DFT results

- gamma-Ni2SiO4, spin-unpolarized: GGA-PBE energy with respect to the ferromagnetically initialized state 829.0 meV per Ni atom
- monoclinic Ni4SiPd3 [#6], spin-unpolarized: r²SCAN (remark: doubtful: it includes the strain energy of another functional's geometry) energy with respect to the ferromagnetically initialized state 23.38 meV per Ni atom